According to r²SCAN, B and Mg on each other's sites in Mg3BN3 [P63/mmc] (charge: 0) (remark: ends as another defect, in which an exchanged atom lies far from the site that it was given) has an energy required to interchange two atoms on nearby lattice sites of 2.60 eV.